{"compound": "amorphous In-Ga-Zn oxide (In:Ga:Zn = 2:1:1)", "system": "O atom (bonded to 2 In and 1 Ga; to 3 In and 1 Ga without the defect; 2.74 Å from the defect) at an O vacancy holding one H (charge -1; as H on metal; the missing O was bonded to 3 In and 1 Zn; nearest metals In at 1.8 Å, In at 2.1 Å, Zn at 2.2 Å, In at 2.3 Å and Ga at 3.2 Å)", "method": "r²SCAN", "remark": "such values missed their lab check; a learned potential made the glass; it may ionize in a larger cell; metals trap two of the electrons, and in HSE06 such forms are almost never as stable as charge +1", "quadrupole coupling C_Q of ¹⁷O [MHz]": 4.77, "field-gradient asymmetry η": 0.64}